Q: What does r2SCAN give for cleavage fracture on a (10-10) plane decorated with Ge_Al substitutional defects in AlN (No. 186) (wurtzite, 1.62 Ge atoms/nm² (1 per 4 primitive surface cells), charge-neutral supercell, cleaved across an interlayer spacing of 1.79 Å, both faces terminated by Al and N) (remark: not checked against measurements; may depend on the slab's thickness)?
A: The E_seg per Ge atom (bulk → relaxed cleavage surface, negative values weaken cohesion) is -2.93 eV, the relative change in relaxed W_sep vs. the pure crystal is -15.7 % and the Griffith work of fracture after relaxation (both fracture surfaces together) is 4.08 J m-2.